Relaxed structures from a DFT study of these cases:
- a P vacancy with added F near the interface of Al2O3 on In-terminated InP(001)
- a P vacancy near the interface of Al2O3 on In-terminated InP(001)

They can include metastable forms and reference structures, such as a clean host or a free molecule. Learned potentials proposed many of the starting structures, and made any amorphous part.

A periodic cell (Al58FH2In56O98P47, charge +1, net moment 1 μB), relaxed in r2SCAN:
262
Lattice="11.8136 0 0 0 11.8136 0 0.3338 0.4991 31.6408" pbc="T T T"
In 0.515 0.134 0.065
In 8.981 3.053 0.14
O 7.886 10.854 0.119
In 2.757 3.31 0.226
In 11.512 6.284 0.163
In 6.054 0.043 0.424
In 8.917 9.223 0.899
In 2.926 9.076 0.98
P 4.502 4.773 1.531
P 7.392 1.791 1.686
P 10.268 4.652 1.688
P 7.288 7.496 1.749
P 1.525 1.723 1.815
P 1.34 7.414 1.837
P 10.632 10.79 1.839
P 4.523 10.645 2.021
In 5.87 3.288 3.121
In 8.942 0.314 3.173
In 11.791 3.201 3.174
In 3.041 6.078 3.204
In 8.819 6.101 3.231
In 5.946 8.997 3.349
In 11.837 9.119 3.292
In 2.949 0.333 3.374
P 4.509 1.796 4.721
P 10.327 1.785 4.733
P 1.509 4.635 4.668
P 7.345 4.657 4.719
P 10.325 7.599 4.69
P 7.469 10.587 4.657
P 4.386 7.597 4.769
P 1.515 10.571 4.779
In 5.965 0.24 6.141
In 11.844 6.138 6.134
In 11.797 0.258 6.17
In 2.965 3.2 6.188
In 8.837 3.216 6.205
In 5.907 6.138 6.207
In 8.886 9.104 6.172
In 2.961 9.108 6.252
P 10.343 4.7 7.646
P 1.476 1.726 7.65
P 7.386 1.717 7.681
P 4.423 4.671 7.681
P 1.456 7.617 7.674
P 7.383 7.65 7.653
P 4.465 10.611 7.656
P 10.334 10.589 7.664
In 8.861 0.243 9.147
In 2.958 0.259 9.114
In 5.896 3.192 9.141
In 11.8 3.199 9.108
In 2.947 6.149 9.128
In 8.872 6.183 9.114
In 5.908 9.119 9.133
In 11.784 9.096 9.132
P 4.414 1.726 10.628
P 10.34 1.736 10.616
P 1.453 4.685 10.598
P 7.378 4.711 10.587
P 4.425 7.621 10.6
P 10.323 7.632 10.646
P 1.447 10.606 10.579
P 7.371 10.589 10.623
In 8.856 3.247 12.044
In 2.905 9.101 12.001
In 11.785 0.226 12.093
In 5.918 0.272 12.095
In 2.909 3.207 12.053
In 11.819 6.143 12.094
In 5.917 6.172 12.088
In 8.82 9.105 12.101
P 7.39 1.802 13.533
P 4.411 4.654 13.545
P 4.39 10.543 13.469
P 1.452 1.754 13.579
P 10.323 4.699 13.601
P 7.385 7.609 13.617
P 1.405 7.716 13.56
P 10.243 10.621 13.57
In 3.053 6.321 14.836
In 2.934 12.001 14.938
In 11.449 2.892 14.953
In 5.921 3.241 15.047
In 5.901 9.179 14.984
In 8.85 0.378 15.077
In 11.562 9.035 15.063
In 8.907 6.182 15.156
F 1.653 5.266 16.15
P 4.663 1.421 16.363
P 1.325 10.621 16.37
P 4.553 7.539 16.517
P 7.21 10.8 16.456
P 7.458 4.563 16.608
P 10.461 1.483 16.747
P 10.448 7.484 16.716
In 2.842 9.013 17.527
In 8.802 9.162 17.508
In 3.161 2.688 17.803
In 6.412 6.407 17.95
In 8.899 2.929 18.126
In 1.863 5.484 18.295
O 1.488 7.533 18.336
In 6.085 0.321 18.473
O 7.266 8.138 18.582
In 1.036 11.643 18.677
O 1.562 1.852 18.871
O 7.773 1.39 19.165
O 4.567 3.266 19.206
O 2.725 10.328 19.172
H 9.523 4.015 19.316
O 8.597 10.247 19.375
O 4.326 0.705 19.741
O 3.456 5.914 19.674
Al 0.814 8.169 19.806
O 5.636 10.257 19.828
O 0.792 4.527 19.865
O 11.224 9.193 19.918
Al 7.131 9.298 19.922
Al 4.731 4.755 20.047
O 6.126 5.823 19.979
Al 1.138 2.814 20.282
Al 10.064 10.656 20.346
Al 3.995 10.855 20.306
O 11.626 11.63 20.314
Al 4.413 2.187 20.815
O 11.769 6.994 20.832
O 2.24 8.271 20.935
Al 7.955 1.394 20.973
O 11.406 2.44 21.006
O 6.253 2.144 21.181
O 2.629 2.887 21.243
Al 3.114 6.788 21.171
O 9.531 0.459 21.335
Al 0.438 5.433 21.357
O 7.151 8.243 21.392
O 4.768 3.99 21.636
Al 6.236 6.707 21.554
Al 10.838 8.375 21.614
O 8.516 3.042 21.73
O 9.514 9.624 21.698
Al 11.361 0.785 21.886
O 3.158 10.604 21.925
Al 10.243 3.229 22.131
O 2.119 5.596 22.069
O 4.562 6.889 22.113
O 7.299 11.914 22.15
Al 6.726 3.64 22.183
O 10.889 4.876 22.349
O 4.271 1.073 22.367
Al 2.117 9.225 22.488
O 1.248 0.891 22.575
Al 3.06 4.045 22.608
O 6.915 5.422 22.575
O 0.31 9.099 22.647
O 9.768 7.39 22.657
Al 8.387 8.601 22.735
Al 5.949 1.018 22.852
Al 8.931 11.494 23.032
Al 2.83 12.038 23.047
O 10.813 11.479 23.284
O 10.969 2.272 23.435
O 6.457 2.648 23.619
Al 10.202 5.998 23.627
O 2.825 8.067 23.681
O 1.586 3.721 23.755
O 4.118 4.731 23.893
O 8.489 9.99 23.92
Al 1.052 2.022 23.985
Al 3.78 6.542 24.017
Al 11.781 10.244 23.997
O 7.551 7.709 24.051
O 8.784 1.12 24.155
O 1.814 10.357 24.17
Al 7.178 6.019 24.277
O 8.894 5.185 24.446
O 6.127 0.398 24.609
O 2.778 1.214 24.561
O 11.676 6.345 24.563
Al 7.289 1.714 24.844
Al 1.14 5.097 24.872
O 5.287 6.85 24.855
Al 10.261 1.62 25.098
Al 2.386 8.955 25.169
Al 8.135 8.949 25.336
O 12.05 1.422 25.424
Al 5.021 4.486 25.39
O 6.749 4.749 25.431
O 2.567 5.971 25.37
O 10.981 9.56 25.401
O 6.339 9.558 25.61
O 9.417 7.591 25.762
Al 8.489 4.122 25.904
Al 11.335 7.762 25.858
O 10.186 3.315 25.961
Al 3.67 1.363 26.089
O 4.601 2.918 26.141
Al 5.391 8.157 26.065
Al 6.061 11.224 26.087
O 7.793 2.5 26.276
O 1.23 8.314 26.314
O 3.705 8.749 26.291
O 1.027 4.27 26.447
O 9.706 0.463 26.49
O 4.543 11.783 26.767
O 8.575 9.726 26.922
Al 10.25 10.519 26.89
Al 0.733 0.971 27.015
O 4.48 5.295 26.985
Al 2.605 5.078 27.149
Al 11.389 3.589 27.24
O 11.09 6.535 27.185
Al 9.322 6.643 27.246
O 6.578 7.434 27.226
O 12.048 11.164 27.228
O 2.373 1.431 27.328
O 8.65 5.041 27.441
O 6.916 12.089 27.416
Al 8.409 1.283 27.608
Al 2.581 8.094 27.693
Al 4.803 3.625 27.9
O 11.516 1.996 28.047
O 1.917 6.435 28.085
Al 5.557 6.31 28.238
Al 7.662 8.854 28.275
O 3.064 3.791 28.378
O 10.804 9.422 28.42
O 4.162 7.553 28.457
Al 5.37 12.153 28.547
O 4.875 2.06 28.636
O 6.158 4.611 28.619
Al 12.082 6.14 28.555
O 6.086 9.672 28.618
O 8.843 7.469 28.672
O 8.584 2.675 28.777
O 11.667 4.436 28.814
O 1.997 9.52 28.813
Al 0.402 10.365 28.769
Al 7.887 4.251 28.908
Al 3.057 1.915 28.961
O 9.205 12.116 29.04
Al 10.643 1.233 29.424
O 3.675 11.94 29.354
Al 5.153 8.54 29.543
Al 10.017 8.396 29.688
O 11.479 7.121 29.803
O 8.475 9.539 29.784
O 6.089 7.072 29.905
O 11.79 11.719 29.883
Al 3.007 10.486 29.955
Al 8.039 11.208 30.007
O 6.437 12.015 30.018
O 1.728 2.161 30.151
Al 0.557 3.501 30.179
O 8.114 4.843 30.607
O 10.905 2.492 30.729
O 4.145 9.342 30.691
H 4.277 2.977 30.881
O 1.275 4.755 31.191
O 10.372 8.43 31.441
O 2.083 10.811 31.407
In 6.783 6.216 31.632

A periodic cell (Al58FH2In56O98P47, charge -1, net moment 1 μB), relaxed in r2SCAN:
262
Lattice="11.8136 0 0 0 11.8136 0 0.3338 0.4991 31.6408" pbc="T T T"
In 0.384 0.142 0.003
In 6.532 5.511 0.008
O 7.581 10.641 0.012
In 11.58 6.192 0.222
In 5.984 0.095 0.338
In 9.012 3.078 0.257
In 2.709 3.298 0.337
In 8.799 9.121 0.722
In 2.877 9.108 0.932
P 4.369 4.819 1.599
P 7.331 1.786 1.68
P 10.472 10.751 1.729
P 1.4 1.684 1.815
P 10.255 4.67 1.788
P 7.16 7.51 1.752
P 1.321 7.455 1.862
P 4.456 10.698 1.975
In 5.774 3.305 3.096
In 8.859 0.28 3.153
In 11.742 3.185 3.236
In 8.713 6.152 3.213
In 11.72 9.151 3.229
In 2.946 6.083 3.273
In 5.906 9.063 3.319
In 2.865 0.327 3.358
P 4.419 1.805 4.718
P 10.24 1.759 4.736
P 1.409 4.652 4.74
P 7.269 4.664 4.709
P 10.245 7.629 4.684
P 7.385 10.632 4.7
P 4.334 7.648 4.761
P 1.413 10.573 4.76
In 5.878 0.281 6.158
In 11.728 0.266 6.176
In 2.9 3.214 6.206
In 8.761 3.226 6.19
In 5.836 6.166 6.186
In 11.737 6.169 6.157
In 2.88 9.121 6.235
In 8.812 9.128 6.172
P 1.406 1.736 7.667
P 7.313 1.748 7.695
P 4.359 4.702 7.685
P 10.251 4.712 7.662
P 1.381 7.64 7.682
P 7.311 7.667 7.656
P 4.379 10.626 7.658
P 10.263 10.606 7.676
In 2.889 0.268 9.131
In 5.832 3.23 9.147
In 11.733 3.225 9.116
In 2.874 6.172 9.134
In 8.789 6.203 9.126
In 5.834 9.141 9.13
In 11.724 9.127 9.141
In 8.794 0.269 9.15
P 4.364 1.739 10.622
P 10.274 1.756 10.623
P 1.388 4.708 10.615
P 7.302 4.738 10.607
P 4.356 7.647 10.611
P 10.248 7.669 10.64
P 1.385 10.618 10.607
P 7.303 10.61 10.624
In 2.851 9.119 12.039
In 5.863 0.294 12.109
In 11.729 0.26 12.11
In 2.86 3.209 12.051
In 8.788 3.267 12.052
In 5.852 6.209 12.105
In 11.732 6.182 12.091
In 8.759 9.141 12.112
P 7.345 1.813 13.549
P 4.372 4.654 13.536
P 4.334 10.578 13.495
P 1.404 1.77 13.566
P 10.231 4.742 13.566
P 7.323 7.649 13.63
P 1.339 7.723 13.579
P 10.189 10.654 13.583
In 2.873 6.175 14.843
In 2.89 0.243 14.962
In 11.601 3.156 14.986
In 5.834 9.202 15.011
In 8.868 0.463 15.111
In 5.87 3.243 15.06
In 11.512 9.069 15.07
In 8.849 6.207 15.15
F 1.295 4.755 15.482
P 4.557 1.51 16.42
P 1.285 10.648 16.383
P 4.45 7.505 16.479
P 7.188 10.843 16.46
P 7.403 4.594 16.614
P 10.511 1.628 16.699
P 10.401 7.505 16.713
In 2.789 9.017 17.531
In 8.758 9.184 17.506
In 3.081 2.976 17.725
In 6.334 6.444 17.945
In 8.909 2.98 18.11
In 1.946 5.476 18.281
In 6.049 0.396 18.436
O 1.462 7.526 18.363
O 7.225 8.156 18.582
In 1.079 11.729 18.674
O 1.626 1.916 18.887
O 7.786 1.41 19.136
O 4.541 3.297 19.217
O 2.726 10.354 19.164
H 9.482 4.074 19.32
O 8.605 10.225 19.406
O 3.5 5.974 19.744
O 4.354 0.703 19.76
Al 0.797 8.157 19.834
O 0.85 4.569 19.927
Al 7.119 9.305 19.936
O 5.622 10.23 19.856
O 6.145 5.846 19.998
O 11.19 9.172 19.967
Al 4.744 4.779 20.064
Al 1.178 2.859 20.3
Al 4.004 10.859 20.299
O 11.653 11.614 20.315
Al 10.073 10.656 20.36
Al 4.412 2.205 20.793
Al 7.981 1.393 20.942
O 11.78 7.013 20.908
O 2.242 8.3 20.945
O 11.426 2.446 20.978
O 6.27 2.141 21.161
Al 3.162 6.844 21.22
O 9.552 0.464 21.314
O 2.661 2.933 21.292
Al 0.508 5.459 21.393
O 7.185 8.251 21.414
Al 6.261 6.722 21.572
O 8.54 3.045 21.704
O 4.823 4.014 21.653
Al 10.83 8.395 21.653
O 9.512 9.677 21.779
Al 11.372 0.802 21.865
O 3.16 10.635 21.92
Al 10.269 3.243 22.1
O 2.173 5.652 22.127
O 7.32 11.902 22.118
Al 6.742 3.638 22.156
O 4.61 6.977 22.182
O 10.941 4.878 22.345
O 4.289 1.093 22.355
Al 2.105 9.273 22.472
O 1.256 0.92 22.556
Al 3.119 4.098 22.647
O 6.983 5.421 22.554
O 9.765 7.402 22.701
O 0.306 9.128 22.666
Al 5.972 1.028 22.801
Al 8.374 8.61 22.789
Al 8.93 11.452 23.021
Al 2.84 12.081 23.033
O 10.807 11.511 23.297
O 10.99 2.282 23.407
O 6.5 2.646 23.593
Al 10.295 5.996 23.611
O 2.801 8.122 23.687
O 1.622 3.758 23.784
O 4.176 4.85 23.892
Al 1.069 2.054 23.968
O 8.435 9.975 23.991
Al 11.777 10.282 24.002
O 8.794 1.105 24.132
Al 3.797 6.644 24.051
O 7.509 7.677 24.084
O 1.799 10.444 24.137
Al 7.402 5.951 24.218
O 9.009 5.115 24.395
O 2.796 1.305 24.523
O 6.137 12.196 24.548
O 11.742 6.36 24.559
Al 7.3 1.699 24.816
Al 1.191 5.109 24.917
Al 10.296 1.577 25.05
O 5.149 6.88 25.13
Al 2.364 9.067 25.136
O 12.078 1.394 25.392
Al 5.057 4.788 25.443
O 6.829 4.82 25.429
O 2.621 5.967 25.445
Al 8.072 8.901 25.418
O 10.996 9.553 25.392
O 9.447 7.53 25.765
O 6.3 9.537 25.783
O 10.233 3.267 25.915
Al 8.56 4.066 25.871
Al 11.372 7.772 25.853
Al 5.981 11.244 26.023
Al 3.656 1.54 26.056
O 4.578 3.12 26.122
O 7.8 2.471 26.266
O 1.253 8.338 26.272
O 3.653 9.019 26.252
Al 5.285 8.188 26.378
O 9.725 12.212 26.438
O 1.043 4.316 26.496
O 4.516 11.933 26.708
Al 10.299 10.48 26.903
Al 0.729 1.006 27.019
O 8.651 9.65 26.978
Al 11.389 3.605 27.249
Al 2.664 5.155 27.189
O 4.576 5.405 27.152
O 11.201 6.554 27.19
O 12.075 11.185 27.218
O 2.358 1.554 27.297
Al 9.432 6.586 27.258
O 6.797 7.456 27.325
O 6.866 12.062 27.349
O 8.819 4.955 27.402
Al 8.421 1.135 27.534
Al 2.603 8.247 27.635
Al 4.85 3.708 27.895
O 11.496 2.01 28.036
O 2.054 6.554 28.123
O 4.428 7.865 28.153
Al 5.808 6.262 28.271
O 3.096 3.877 28.405
Al 7.905 8.722 28.37
O 10.914 9.36 28.401
Al 5.328 0.485 28.48
O 6.372 4.524 28.535
O 4.849 2.157 28.615
Al 0.39 6.165 28.564
O 8.882 2.527 28.673
O 9.032 7.345 28.745
Al 8.097 4.099 28.845
O 11.7 4.471 28.818
O 2.011 9.597 28.777
Al 0.399 10.436 28.79
Al 3.029 2.015 28.946
O 6.492 9.667 29.005
O 9.069 11.953 28.98
O 3.662 12 29.283
Al 10.396 1.322 29.352
Al 5.276 8.547 29.588
Al 10.219 8.319 29.748
O 11.686 7.149 29.841
O 11.652 11.785 29.837
O 5.963 6.945 29.947
O 8.753 9.438 29.889
Al 3.026 10.543 29.911
Al 7.802 10.974 29.875
O 6.375 12.138 29.923
O 1.704 2.187 30.13
Al 0.508 3.493 30.193
O 8.353 4.703 30.469
O 4.141 9.353 30.616
O 10.858 2.49 30.737
H 4.216 2.944 30.971
O 1.228 4.736 31.227
O 2.046 10.852 31.327
O 10.45 8.281 31.533

A periodic cell (Al58FH2In56O98P47, charge -1, net moment 1 μB), relaxed in r2SCAN:
262
Lattice="11.8136 0 0 0 11.8136 0 0.3338 0.4991 31.6408" pbc="T T T"
In 0.384 0.136 0.011
In 6.403 5.602 0.02
O 7.541 10.625 0.018
In 2.708 3.216 0.249
In 11.616 6.193 0.189
In 5.958 0.096 0.335
In 9.001 3.067 0.263
In 8.82 9.129 0.646
In 2.876 9.116 0.904
P 4.451 4.691 1.543
P 7.356 1.746 1.679
P 7.254 7.431 1.7
P 10.493 10.717 1.715
P 1.437 1.66 1.81
P 10.292 4.654 1.752
P 1.37 7.423 1.832
P 4.474 10.664 1.972
In 5.841 3.235 3.147
In 8.902 0.248 3.158
In 11.771 3.16 3.225
In 3.04 6.074 3.218
In 8.786 6.099 3.237
In 11.755 9.116 3.219
In 5.916 8.989 3.273
In 2.891 0.295 3.371
P 7.418 10.555 4.646
P 10.277 1.734 4.729
P 4.453 1.76 4.725
P 1.491 4.63 4.673
P 7.315 4.638 4.716
P 10.294 7.599 4.678
P 4.383 7.604 4.753
P 1.438 10.539 4.75
In 11.813 6.139 6.146
In 5.923 0.216 6.156
In 11.763 0.238 6.191
In 2.937 3.192 6.211
In 8.806 3.193 6.215
In 5.883 6.133 6.217
In 2.914 9.095 6.239
In 8.852 9.095 6.181
P 10.313 4.689 7.644
P 1.442 1.716 7.659
P 7.345 1.705 7.685
P 4.392 4.675 7.685
P 1.425 7.617 7.684
P 7.356 7.642 7.662
P 4.41 10.597 7.658
P 10.298 10.577 7.675
In 11.781 3.207 9.139
In 8.846 6.173 9.143
In 8.837 0.246 9.172
In 2.921 0.254 9.157
In 5.864 3.198 9.167
In 2.912 6.146 9.162
In 5.868 9.112 9.151
In 11.766 9.11 9.174
P 4.371 1.745 10.644
P 10.314 1.745 10.626
P 1.429 4.684 10.633
P 7.335 4.719 10.605
P 4.388 7.626 10.618
P 1.412 10.622 10.634
P 7.336 10.59 10.622
P 10.309 7.623 10.655
In 5.885 0.284 12.108
In 2.896 3.229 12.142
In 8.829 3.259 12.07
In 5.868 6.182 12.145
In 2.861 9.077 12.07
In 8.805 9.112 12.108
In 11.778 0.296 12.173
In 11.798 6.151 12.162
P 7.366 1.802 13.536
P 4.353 10.573 13.472
P 4.367 4.707 13.616
P 10.279 4.689 13.61
P 7.367 7.635 13.62
P 1.418 7.666 13.635
P 10.218 10.639 13.566
P 1.404 1.835 13.681
In 11.555 9.047 15.048
In 5.883 9.219 14.985
In 2.92 12.041 14.972
In 8.827 0.385 15.098
In 5.891 3.241 15.056
In 11.461 3.07 15.199
In 2.883 6.142 15.164
In 8.895 6.193 15.168
P 4.607 1.478 16.406
P 1.327 10.608 16.367
P 4.59 7.609 16.493
P 7.181 10.82 16.468
F 0.201 4.555 16.619
P 7.437 4.576 16.615
P 10.422 7.527 16.713
P 10.415 1.426 16.763
In 2.825 8.982 17.545
In 8.774 9.191 17.502
In 3.106 2.934 17.708
In 6.372 6.447 17.935
In 1.794 5.412 18.018
In 8.909 2.931 18.108
O 1.45 7.507 18.318
In 6.038 0.388 18.423
O 7.306 8.119 18.621
In 1.061 11.692 18.652
O 1.628 1.862 18.872
O 7.748 1.401 19.157
O 4.571 3.246 19.203
O 2.713 10.336 19.166
H 9.501 4.005 19.325
O 8.589 10.248 19.406
O 3.463 5.928 19.649
O 4.36 0.676 19.772
O 0.83 4.556 19.83
Al 0.766 8.13 19.778
O 11.174 9.168 19.945
Al 7.124 9.295 19.932
O 5.611 10.193 19.851
Al 4.714 4.762 20.002
O 6.124 5.832 19.98
Al 1.169 2.856 20.239
Al 10.059 10.656 20.349
Al 3.998 10.833 20.288
O 11.637 11.603 20.31
Al 4.394 2.192 20.777
Al 7.956 1.396 20.948
O 11.743 7 20.867
O 2.211 8.271 20.905
O 11.43 2.444 20.972
Al 3.134 6.801 21.114
O 6.246 2.138 21.186
O 9.537 0.476 21.323
O 2.64 2.924 21.26
Al 0.487 5.438 21.301
O 7.163 8.249 21.426
Al 6.226 6.719 21.54
O 4.799 4.027 21.622
Al 10.818 8.388 21.625
O 8.517 3.054 21.705
Al 11.367 0.795 21.839
O 9.506 9.674 21.77
O 3.144 10.62 21.913
Al 10.256 3.239 22.073
Al 6.709 3.656 22.143
O 2.143 5.636 22.065
O 4.561 6.971 22.132
O 7.306 11.919 22.146
O 10.932 4.875 22.304
O 4.262 1.095 22.369
Al 2.092 9.245 22.423
O 1.235 0.916 22.56
Al 3.101 4.104 22.598
O 6.956 5.44 22.553
O 0.294 9.123 22.648
O 9.753 7.403 22.695
Al 5.949 1.052 22.804
Al 8.365 8.618 22.78
Al 8.92 11.479 23.023
Al 2.815 12.065 23.03
O 10.795 11.529 23.299
O 10.97 2.317 23.415
O 6.478 2.683 23.602
Al 10.292 5.983 23.571
O 2.782 8.129 23.669
O 1.62 3.763 23.772
O 4.157 4.861 23.858
Al 1.05 2.067 23.95
Al 3.793 6.658 23.979
O 8.433 9.993 23.987
Al 11.766 10.286 23.972
O 7.507 7.7 24.099
O 1.78 10.456 24.133
O 8.78 1.128 24.153
Al 7.393 5.973 24.206
O 9.001 5.145 24.411
O 2.769 1.295 24.528
O 11.719 6.364 24.549
O 6.121 0.422 24.567
Al 7.286 1.739 24.817
Al 1.182 5.119 24.885
Al 10.279 1.621 25.048
O 5.13 6.903 25.089
Al 2.346 9.073 25.109
O 12.057 1.457 25.404
Al 5.033 4.807 25.406
O 6.81 4.854 25.433
O 2.61 5.977 25.418
Al 8.072 8.928 25.41
O 10.986 9.574 25.379
O 9.429 7.569 25.789
Al 11.35 7.782 25.831
O 6.294 9.568 25.785
O 10.197 3.304 25.945
Al 8.526 4.106 25.897
Al 3.64 1.551 26.04
Al 5.979 11.276 26.03
O 4.553 3.142 26.11
O 3.637 9.027 26.236
O 7.772 2.503 26.285
Al 5.276 8.209 26.33
O 1.236 8.349 26.258
O 9.714 0.447 26.467
O 1.028 4.345 26.485
O 4.51 11.957 26.722
Al 10.294 10.512 26.874
Al 0.714 1.04 27.014
O 8.645 9.69 26.979
Al 2.651 5.176 27.149
O 4.555 5.431 27.12
Al 11.381 3.633 27.24
O 11.179 6.561 27.178
O 12.062 11.218 27.208
O 2.346 1.574 27.296
Al 9.412 6.606 27.261
O 6.782 7.486 27.328
O 8.763 4.991 27.45
O 6.86 12.086 27.37
Al 8.398 1.194 27.555
Al 2.586 8.265 27.606
Al 4.825 3.739 27.871
O 11.484 2.043 28.053
O 2.054 6.573 28.101
O 4.425 7.88 28.144
Al 5.752 6.309 28.248
O 3.077 3.907 28.393
Al 7.913 8.752 28.359
O 10.916 9.38 28.388
Al 5.319 0.522 28.473
Al 0.392 6.181 28.529
O 4.844 2.193 28.606
O 6.31 4.58 28.564
O 8.816 2.6 28.745
O 11.686 4.497 28.816
O 9.026 7.368 28.757
O 2.008 9.623 28.758
Al 0.395 10.461 28.77
Al 3.024 2.04 28.929
Al 8.018 4.167 28.909
O 6.512 9.691 29.017
O 9.049 12.013 29.01
O 3.652 12.036 29.287
Al 10.396 1.342 29.363
Al 5.27 8.59 29.56
Al 10.241 8.335 29.728
O 11.703 7.16 29.816
O 11.652 11.807 29.836
O 8.779 9.475 29.893
Al 3.018 10.57 29.89
Al 7.787 10.999 29.871
O 6.354 12.16 29.927
O 5.933 6.98 29.952
O 1.712 2.218 30.137
Al 0.503 3.513 30.174
O 8.13 4.757 30.616
O 4.141 9.387 30.593
O 10.849 2.524 30.737
H 4.264 2.882 30.934
O 1.251 4.738 31.214
O 2.041 10.856 31.315
O 10.481 8.277 31.513
